Computed values

crystal & system & method & remark & result \\
\hline
cleavage of Ni(CO)2* into Ni(CO)* and CO* on δ-Ni2Si(100) terminated by Ni (axis convention b < a < c) & - & optB88-vdW//rev-vdW-DF2 & this method puts whole depositions too far uphill & reaction energy with each species adsorbed separately -0.42 eV \\
dissociation of adsorbed MoO2(NH2)Cl into adsorbed MoO2(NH)Cl and H on Mo/N-terminated β-Mo2N(001) & - & rev-vdW-DF2 & this method puts whole depositions too far uphill; the program warned about an electronic state & reaction energy with each species adsorbed separately 0.46 eV \\
the reaction WF6* + H* → WF5* + HF* on Si-terminated tetragonal WSi2(112) & - & rev-vdW-DF2 & this method puts whole depositions too far uphill & reaction energy with each species adsorbed separately 0.81 eV \\
decomposition of surface-bound NH2 to surface-bound NH and hydrogen adatom on Ru(10-11) & - & RPBE//rev-vdW-DF2 & not checked against measurements & reaction energy with each species adsorbed separately -0.46 eV \\
decomposition of surface-bound SiOH to surface-bound OH and silicon adatom on Mo(110) & - & RPBE//rev-vdW-DF2 & not checked against measurements & reaction energy with each species adsorbed separately 0.06 eV \\
decomposition of surface-bound HCOOH to surface-bound CHOH and oxygen adatom on Rh(211) & - & optB88-vdW//rev-vdW-DF2 & not checked against measurements & reaction energy with each species adsorbed separately -0.10 eV \\
decomposition of surface-bound CH3N(CH3)CHC(CH2)O to surface-bound CH3N(CH2)CHC(CH2)O and hydrogen adatom on Cu(111) & - & rev-vdW-DF2 & not checked against measurements & reaction energy with each species adsorbed separately 0.46 eV \\
RhH(PF3)4* → RhH(PF3)3* + PF3* on Al/Rh-terminated RhAl(110) & - & optB88-vdW//rev-vdW-DF2 & this method puts whole depositions too far uphill & reaction energy with each species adsorbed separately -2.94 eV \\
amorphous Al2O3 film surface with an areal OH density of 7.2/nm² & reaction [C6H6N]* + MoOF4 → F* + [C6H6N]MoOF3 at a full inhibitor layer of aniline (bound by aniline + OH* → C6H6N* + H2O; 4.5 per nm²), surface cell area 1.11 nm² & optB88-vdW//r2SCAN+rVV10 & not checked against measurements; one patch of a glass that a learned potential made; the slab has a lower form & reaction energy from the separated reactants to the separated products -0.02 eV \\
amorphous Si3N4 with 4.3 NH2 and 4.3 NH per nm² & etch step (*N)3Si(NH2) + HF(g) → (*N)3SiF + NH3(g) (HF replacing NH2), at the Si that starts bonded to N at 1.72, N at 1.75, N at 1.77 and N at 1.77 Å, whose 1.72 Å bond breaks, 1.16 nm² cell & rev-vdW-DF2//r2SCAN+rVV10 & not checked against measurements; its edge-sharing tetrahedra may be unusually reactive; one patch of a glass that a learned potential made; one site of one small amorphous model; the surface is metastable, as it has a lower form & reaction energy from separated reactants to separated products -0.98 eV; ΔE (separated reactants → adsorbed products) -1.34 eV; desorption energy of the gas-phase product 0.36 eV \\
decomposition of surface-bound CHOH to surface-bound COH and hydrogen adatom on Ir(111) & - & RPBE//rev-vdW-DF2 & not checked against measurements & reaction energy with each species adsorbed separately -0.52 eV \\
a-Si:H (10% H, H12Si108 cell) & reaction Si-Si + HF → Si-F + H-Si of one molecule with one Si-Si bond, typical-bond average, N = 2 & rev-vdW-DF2 on r2SCAN+rVV10 geometries & the same calculation in r2SCAN+rVV10 missed its lab check on reaction energies; a learned potential made the glass; some cells of the glass have a lower form; many such bonds gave no path & ΔrE relative to the infinitely separated molecule and glass, negative if exoergic -0.15 eV \\
hydrogen-passivated silicon (110) surface outside the reaction site & reaction Ge2H6(g) → GeH3* + GeH3* (dissociative adsorption) at two bonded surface atoms (bare Si and bare Si), 1.25 nm² supercell & rev-vdW-DF2//r2SCAN+rVV10 & not checked against measurements; other bonds change too; the product isn't quite the equation's & reaction energy from separated reactants to product -1.09 eV \\
Pt(111) with a terrace Cl coverage of 5.6 nm⁻² & etch step *PtCl + *Cl → PtCl2(g) (the Pt is an adatom, and takes Cl from the terrace), 1.07 nm² supercell & rev-vdW-DF2//r2SCAN+rVV10 & not checked against measurements; its electronic state is in doubt & reaction energy to the adsorbed products, before desorption -0.11 eV; E_rxn to the adsorbed product (lowest-energy configuration found) -0.39 eV \\
elementary step *Si(CH3)2(OC(CH3)(CHC(CH3)(O))) → *Si(CH3)(OC(CH3)(CHC(CH3)(O))) + *CH3 over Co(0001) & - & r2SCAN+rVV10//rev-vdW-DF2 & not checked against measurements; its magnetic state may differ from rev-vdW-DF2's & reaction energy with each species adsorbed separately -0.17 eV \\
amorphous SiO2 film surface with an areal OH density of 4.1/nm² & reaction [CHO2]* + Ru(EtCp)2 → EtCp* + [CHO2]Ru(EtCp) (Ru(EtCp)2 = bis(ethylcyclopentadienyl)ruthenium) at a full inhibitor layer of HCOOH (bound by HCOOH + OH* → CHO2* + H2O; 4.1 per nm²), less one molecule per cell,, surface cell area 1.45 nm² & optB88-vdW//r2SCAN+rVV10 & not checked against measurements; one patch of a glass that a learned potential made; the separated products may be too high; the slab has a lower form & reaction energy from the separated reactants to the separated products 2.22 eV \\
HI(a) → H(a) + I(a) dissociation step on the Al/Co-terminated CoAl(110) facet & - & rev-vdW-DF2 & not checked against measurements & reaction energy with each species adsorbed separately -2.25 eV \\
reaction of adsorbed Al(C2H5)3 with adsorbed TiBr4 to give adsorbed Al(C2H5)3Br and adsorbed TiBr3 on Al-terminated γ-TiAl(110) & - & rev-vdW-DF2 & this method puts whole depositions too far uphill & reaction energy with each species adsorbed separately 0.38 eV \\
Nb(110) with a terrace F coverage of 0.8 nm⁻² & etch step *NbF4 + *F → NbF5(g) (the Nb is an adatom, and takes F from the terrace), 1.23 nm² supercell & rev-vdW-DF2//r2SCAN+rVV10 & not checked against measurements; its electronic state is in doubt & E_rxn to the adsorbed product (lowest-energy configuration found) 1.01 eV \\
reaction Al(N(CH3)2)(EtCp)* → Al(EtCp)* + N(CH3)2* on Al/Ni-terminated NiAl(110) & - & RPBE//rev-vdW-DF2 & this method puts whole depositions too far uphill & reaction energy with each species adsorbed separately 0.18 eV \\
cyclo[CH(SiH2)CHCHCHCH]* → Cp(ads) + SiH2* on the Si-terminated (111) surface of NiSi2 & - & optB88-vdW//rev-vdW-DF2 & not checked against measurements & reaction energy with each species adsorbed separately 0.43 eV \\
reaction Al(N(CH3)2)2(MeCp)* → Al(N(CH3)2)(MeCp)* + N(CH3)2* on Al/Sc-terminated Al3Sc(111) & - & optB88-vdW//rev-vdW-DF2 & this method puts whole depositions too far uphill & reaction energy with each species adsorbed separately -0.10 eV \\
fragmentation of adsorbed Al(C2H5)Br into AlBr and C2H5 adspecies on Al-terminated Al3Ta(110) & - & optB88-vdW//rev-vdW-DF2 & this method puts whole depositions too far uphill; the surface itself rearranges & reaction energy with each species adsorbed separately 0.57 eV \\
otherwise bare Si(001)-(2×1) with one Ga atom immediately beneath the site & reaction Cl* + H* → HCl(g) (recombinative desorption) at the two atoms of one dimer (Si-Cl and Si-H), 2.36 nm² supercell & rev-vdW-DF2//r2SCAN+rVV10 & not checked against measurements & reaction energy ΔEr to the isolated products 2.55 eV \\